Computed values

Task: estimate the r2SCAN+rVV10 result for MgSeO3·6H2O (R3).
Answer: upper limit of the phonon spectrum 3497 cm^-1, highest LO phonon frequency at Γ 3497 cm^-1, phonon band centre 1058 cm^-1, Debye temperature from the mean phonon frequency 2030 K, largest gap in the phonon spectrum 1248 cm^-1 and zero-point energy (ZPE) 196.8 meV per atom

Task: estimate the r²SCAN result for P2Pd2Sr (I4/mmm, tetragonal).
Answer: room-temperature resistivity 24.0 micro-ohm cm